compound	space group	theory	result
SnCr2S4	Imma	r2SCAN meta-GGA	highest magnetic moment on any atom 2.94 Bohr magnetons; magnetisation μ_0M 0.50 T; unsigned degree of spin polarisation at E_F 68 %; magnetic energy difference ΔE = E_other − E_FM (lowest-energy other order) 7 meV per magnetic atom
ScRbCl3	P6_3/mmc	r2SCAN meta-GGA	highest magnetic moment on any atom 0.12 Bohr magnetons; magnetisation μ_0M 0.02 T; unsigned degree of spin polarisation at E_F 57 %